{"compound": "amorphous-phase CaMgSi2O6", "system": "reaction Ca-O + H2O → Ca-OH + H-O of one molecule with one Ca-O bond, at one 2.36 Å bond picked as typical, with the attacked Ca bonded to 6 O, and the leaving O to 1 Si, 1 Mg and 1 Ca at angles of 104° and 129° to the bond, in the product", "method": "r2SCAN+rVV10", "remark": "a learned potential made the glass; other bonds change too; the attacked bond doesn't fully break", "Bader charge of the attacked Ca [e]": 1.63, "Bader charge of the leaving O [e]": -1.53, "Bader charge of the molecule's O [e]": -1.46, "Bader charge of the transferred H [e]": 0.67}